Calculated properties

We ran G0W0@r2SCAN + r2SCAN relaxation energies on bismuth on the aluminum site in tetragonal InAlP2 (indium aluminum phosphide) (P-4m2, #115) (remark: spin-orbit coupling matters here, and is left out; not converged with the cell's size; not checked against measurements) and found that its double donor level (2+/+) above E_v is 0.41 eV and its donor level (+/0) above E_v is 0.98 eV. We ran HSE06 on the vacancy-Be pair (V_N–Be_Al) in 2H-AlN (ground-state structure at each charge state q) (remark: not checked against measurements) and found that its double donor level (2+/+) above E_v is 1.57 eV, its pressure coefficient of ε(+2/+1) − E_V is -27 meV/GPa and its ∂(E_CBM − ε(+2/+1))/∂P is 71 meV/GPa. When N on O's site next to a vacancy of O in α-Al2O3 (R-3c) (net spin 0 μB at charge +3 and 1 μB at charge +2, in a metastable form at charge +2) is calculated with HSE06 (remark: it has rearranged away from the named sites), the triple donor level (3+/2+) above E_v is 1.26 eV and the triple donor level (3+/2+) below E_c is 6.85 eV. We ran DD-r2SCAN on the N-As pair (N_i–As_Si) in diamond cubic Si (Fd-3m, cubic) (net magnetization 1 μB (q = +1), 0 μB (q = 0)) (remark: one charge is never the lowest (negative U)) and found that its donor level (+/0) above E_v is 0.09 eV and its donor level (+/0) below E_c is 1.06 eV. We ran DD-r2SCAN on Mg substituting for In (Mg_In) in bixbyite In2O3 (6-fold O-coordinated In site, mean distance 2.19 Å, total magnetic moment 1 μB for q = 0 and 0 μB for q = -1, metastable configuration for q = -1) (remark: the same atoms are lower as another defect) and found that its acceptor level (0/-) above E_v is 1.31 eV and its acceptor level (0/-) below E_c is 2.21 eV. When the H-Fe pair (H_i–Fe_Ga) in β-Ga2O3 (C2/m, monoclinic) (6-fold O-coordinated Ga site, mean distance 2.00 Å, total magnetic moment 5 μB for q = +1 and 4 μB for q = 0, metastable configuration for q = +1) is calculated with HSE06, the donor level (+/0) above E_v is 3.05 eV and the donor level (+/0) below E_c is 1.15 eV. When Hf substituting for Mg (Hf_Mg) in Al2MgO4 spinel (Fd-3m, cubic) is calculated with DD-RSH-CAM (remark: spin-orbit coupling matters here, and is left out; less sure for a partly filled d or f shell; the host's gap may be too wide), the double acceptor level (-/2-) above E_v is 8.74 eV and the double acceptor level (-/2-) below E_c is 0.50 eV. We ran r2SCAN+rVV10 on r2SCAN geometries on Pd_i in amorphous HfO2 (averaged over cells with only the lowest-energy site of each counted) (remark: not checked against measurements; a learned potential made the glass) and found that its double donor level (2+/+) above E_v is 1.54 eV and its donor level (+/0) above E_v is 1.81 eV.